According to PET-OMat-S (machine-learned potential), In$_5$AuNi$_2$Pd$_2$ (space group Pm) has a formation energy from the elements of -0.28 eV atom⁻¹.
At the PET-OMat-S (machine-learned potential) level, CSi5 (space group C2/m) shows an average volume per atom of 16.6 Å^3/atom.
At the HSE level, a freestanding sheet of trigonal antimony(III) iodide (layer number N = 1) shows a calculated VBM–CBM gap of 2.81 eV. Experimentally, bulk SbI3 (R-3) has a band gap of 2.3 eV.
At the GGA-PBE level, the (10$\bar{1}$0) surface of lonsdaleite (carbon) (H-terminated 8.7 Å slab) shows an electron affinity of 0.94 eV.
According to GGA-PBE, an eta2-CuAl(1 0 0) slab (10.9 Å thick film) has a work function of 4.07 eV.
At the GGA-PBE level, a Ca$_4$CTeI$_2$(0 1 0) slab (space group C2/m) (8.3 Å thick film) shows an electron affinity of 2.26 eV.
At the GGA-PBEsol level, the (1 1 0) surface of nickel monosilicide (NiSi) (space group Pmmn) (6.6 Å thick film) shows a surface energy of 1.21 J m⁻².
At the Stillinger-Weber (force field) level, Zn5S4Te (space group I-4m2) shows an arithmetic mean of the Voigt and Reuss shear moduli of 26.65 GPa, a Young's modulus (Voigt–Reuss–Hill average) of 72.63 GPa, an elastic stiffness c11 of 159.6 GPa, an elastic stiffness c12 of 62.00 GPa, an elastic stiffness c13 of 67.61 GPa and an elastic stiffness c33 of 99.35 GPa.
At the PBE+D3 level, BiSbI$_6$ (space group R3) shows a calculated minimum direct band gap of 2.156 eV.
According to r2SCAN+rVV10, a LiNa$_2$N$_3$O$_6$(0 1 0) slab (space group Imm2) (10.3 Å thick film) has an ionization potential of 5.48 eV.
At the GGA-PBEsol level, Zn2SeS (space group P-4m2) shows an average volume per atom of 20.7 Å^3/atom.
At the HSE06@PBE level, a PbFCl-type BaFCl(1 0 0) slab (6.6 Å thick film) shows a calculated VBM–CBM gap of 5.98 eV.